Hg3TeI4 (132) [Cc, No. 9] | DD-RSH-CAM, as a correction to r2SCAN+rVV10 | electron affinity (EA) from the DD-RSH-CAM hybrid functional: 4.10 eV | IP (DD-RSH-CAM, most stable surface): 6.86 eV
Mg2SeS (100) [P-4m2, No. 115] | DD-RSH-CAM, as a correction to r2SCAN (remark: from the mean of two faces 0.5 eV apart) | electron affinity (EA) from the DD-RSH-CAM hybrid functional: 2.76 eV | IP (DD-RSH-CAM, most stable surface): 7.54 eV
alpha-germanium nitride (0001) | DD-RSH-CAM, as a correction to r2SCAN (remark: about 0.3 eV less on a face of like energy) | electron affinity (EA) from the DD-RSH-CAM hybrid functional: 3.43 eV | IP (DD-RSH-CAM, most stable surface): 7.98 eV
B4 magnesium selenide (10-10) | DD-RSH-CAM, as a correction to r2SCAN+rVV10 | electron affinity (EA) from the DD-RSH-CAM hybrid functional: 2.70 eV | IP (DD-RSH-CAM, most stable surface): 7.44 eV
BiHg4S2Cl5 (10-1) [P21, No. 4] | DD-RSH-CAM, as a correction to r2SCAN+rVV10 (remark: about 0.4 eV more on a face of like energy) | electron affinity (EA) from the DD-RSH-CAM hybrid functional: 3.55 eV | IP (DD-RSH-CAM, most stable surface): 7.35 eV
8H-silicon carbide (11-20) | DD-RSH-CAM, as a correction to r2SCAN | electron affinity (EA) from the DD-RSH-CAM hybrid functional: 3.74 eV | IP (DD-RSH-CAM, most stable surface): 6.62 eV; vs experiment: SiC (4H, P63mc): electron affinity = 3.8 eV (approximate value); SiC (cubic, F-43m): ionisation energy = 7 eV (photoemission threshold)
Rb4SnO4 (10-1) [P-1, No. 2] | DD-RSH-CAM, as a correction to r2SCAN | electron affinity (EA) from the DD-RSH-CAM hybrid functional: -0.71 eV | IP (DD-RSH-CAM, most stable surface): 5.33 eV
Ca(SCN)2 (calcium thiocyanate) [C2/c, No. 15], (100) slab | DD-RSH-CAM, as a correction to r2SCAN | electron affinity (EA) from the DD-RSH-CAM hybrid functional: 1.97 eV | IP (DD-RSH-CAM, most stable surface): 8.01 eV
SrSn2Br6 (201) [C2/m, No. 12] | DD-RSH-CAM, as a correction to r2SCAN+rVV10 | electron affinity (EA) from the DD-RSH-CAM hybrid functional: 3.41 eV | IP (DD-RSH-CAM, most stable surface): 7.66 eV
Ba(SeCN)2 (001) [C2/c, No. 15] | DD-RSH-CAM, as a correction to r2SCAN | electron affinity (EA) from the DD-RSH-CAM hybrid functional: 1.88 eV | IP (DD-RSH-CAM, most stable surface): 7.88 eV
Mg2NCl (magnesium nitride chloride) [R-3m, No. 166], (0001) slab | DD-RSH-CAM, as a correction to r2SCAN | electron affinity (EA) from the DD-RSH-CAM hybrid functional: 2.48 eV | IP (DD-RSH-CAM, most stable surface): 7.03 eV
CuPt-ordered GaAlAs2 (01-18) [R3m, No. 160] | DD-RSH-CAM, as a correction to r2SCAN+rVV10 | electron affinity (EA) from the DD-RSH-CAM hybrid functional: 3.58 eV | IP (DD-RSH-CAM, most stable surface): 5.56 eV
alpha-lead tin fluoride (001) | DD-RSH-CAM, as a correction to r2SCAN+rVV10 (remark: the crystal distorts in a learned potential) | electron affinity (EA) from the DD-RSH-CAM hybrid functional: 1.55 eV | IP (DD-RSH-CAM, most stable surface): 7.04 eV
MgCN2 (magnesium cyanamide) [R-3m, No. 166], (01-12) slab | DD-RSH-CAM, as a correction to r2SCAN | electron affinity (EA) from the DD-RSH-CAM hybrid functional: 0.23 eV | IP (DD-RSH-CAM, most stable surface): 7.05 eV
MgSnF4 [C2], (100) surface | DD-RSH-CAM, as a correction to r2SCAN+rVV10 | electron affinity (EA) from the DD-RSH-CAM hybrid functional: 1.53 eV | IP (DD-RSH-CAM, most stable surface): 7.71 eV
orthorhombic lithium indium diselenide (010) | DD-RSH-CAM, as a correction to r2SCAN | electron affinity (EA) from the DD-RSH-CAM hybrid functional: 3.75 eV | IP (DD-RSH-CAM, most stable surface): 7.05 eV
LiBC (lithium borocarbide) [P63/mmc, No. 194], (0001) slab | DD-RSH-CAM, as a correction to r2SCAN | electron affinity (EA) from the DD-RSH-CAM hybrid functional: -0.17 eV | IP (DD-RSH-CAM, most stable surface): 1.48 eV
Sn2P2S6 (tin thiohypodiphosphate) [R-3, No. 148], (0001) slab | DD-RSH-CAM, as a correction to r2SCAN+rVV10 | electron affinity (EA) from the DD-RSH-CAM hybrid functional: 3.82 eV | IP (DD-RSH-CAM, most stable surface): 6.04 eV
BeZnSi2P4 [I-4], (110) surface | DD-RSH-CAM, as a correction to r2SCAN | electron affinity (EA) from the DD-RSH-CAM hybrid functional: 3.98 eV | IP (DD-RSH-CAM, most stable surface): 5.98 eV
ZnBeGe2N4 (110) [I-4, No. 82] | DD-RSH-CAM, as a correction to r2SCAN (remark: from the mean of two faces 0.6 eV apart) | electron affinity (EA) from the DD-RSH-CAM hybrid functional: 2.72 eV | IP (DD-RSH-CAM, most stable surface): 7.13 eV
Ba(SCN)2 [C2/c], (100) surface | DD-RSH-CAM, as a correction to r2SCAN | electron affinity (EA) from the DD-RSH-CAM hybrid functional: 1.47 eV | IP (DD-RSH-CAM, most stable surface): 8.25 eV
NaAlTe2 (110) [I4/mcm, No. 140] | DD-RSH-CAM, as a correction to r2SCAN (remark: edges about 1.7 eV deeper on a face of like energy) | electron affinity (EA) from the DD-RSH-CAM hybrid functional: 2.16 eV | IP (DD-RSH-CAM, most stable surface): 4.55 eV
Mg3Te2Se [Cc], (010) surface | DD-RSH-CAM, as a correction to r2SCAN | electron affinity (EA) from the DD-RSH-CAM hybrid functional: 2.96 eV | IP (DD-RSH-CAM, most stable surface): 6.84 eV